Calculated properties

Q: What does DFT-HSE06 give for Ba$_{2}$GaO$_{6}$Sb [Fm$\bar{3}$m]?
A: The volume is 13.0 Å³/atom.

Q: What does DFT-r2SCAN give for SbSc$_{5}$Se$_{4}$ [Immm]?
A: The volume is 21.4 Å³/atom.